Calculated properties

[PBE0-D3(BJ)] gaseous ReCp(CO)2(PMe3): shortest Re-C bond length (center to ligand) = 1.888 Å, largest Re-C separation between central Re and a ligand C = 2.310 Å, R(Re-P), central atom-ligand = 2.314 Å, IAO atomic charge at the Re center = 0.40 e, q_Bader(Re), central atom = 1.01 e
[PBE0-D3(BJ)] gaseous [Re(CO)5]2: shortest Re-C bond length (center to ligand) = 1.927 Å, largest Re-C separation between central Re and a ligand C = 1.989 Å, IAO atomic charge at the Re center = 0.36 e, q_Bader(Re), central atom = 1.14 e, intramolecular distance between the two central atoms = 3.078 Å